Simulation summary

## tetragonal SrCrO$_4$ (strontium chromium oxide) [I4$_1$/a, no. 88], (001) surface plane, 9.2 Å thick
MACE-MPA-0 (machine-learned potential) results
surface energy σ: 0.39 J m-2